First-principles data

[PBE+SOC] Hf3TiN4 (P-6m2) (remark: doubtful: it includes the strain energy of another functional's geometry): formation energy = -1.66 eV/atom
[DFT-PBEsol] Au2PdSn (P-6m2): formation energy = -0.01 eV/atom